Task: estimate the DFT (r2SCAN) result for Y6Sc7Te8Se6 (space group R-3).
Answer: formation energy per atom -1.63 eV per atom

Q: What does DFT (PBEsol) give for trigonal La2AlI3 (space group P-3m1) (remark: the magnetic order is undecided)?
A: The maximum magnetic moment on an individual atom is 0.36 Bohr magnetons, the J_s is 0.05 T, the absolute spin polarisation at the Fermi level is 13 % and the energetic preference for ferromagnetism over the lowest-lying alternative ordering is 0.0 meV per magnetic atom.

Task: estimate the anisotropic Eliashberg theory in PBEsol result for β″-MgAl3.
Answer: critical temperature within the anisotropic Migdal–Eliashberg formalism 0.4 K

Q: What does r2SCAN+rVV10 give for a monoclinic HfSe3(102) slab (space group P21/m)?
A: The surface energy σ is 0.31 J m⁻².